[DFT (r2SCAN)] vacant oxygen site near the boundary between the Al2O3 overlayer and arsenic-terminated In0.5Ga0.5As(001), 4.1 Å into the amorphous Al2O3 from interface 1, the upper As-terminated (001) face of In0.5Ga0.5As against Al2O3, at a site bonded to 3 Al (remark: one site in one model; shallow levels aren't counted): charge state with the lowest formation energy at every Fermi level in the In0.5Ga0.5As gap = 0.00 e